Calculated properties

rev-vdW-DF2 run on BrINi (R3m), (0001)-plane biaxial strain: +2% finished: volume = 26.1 Å³/atom